DFT results

crystal  symmetry  system  method  atomic volume [Å³/atom]
IrNiCu  I4mm  at 10 GPa  PET-OMat-S (machine-learned potential)  12.0
Zr₂NiPb  P2₁/m, monoclinic  -  DFT-r2SCAN  20.7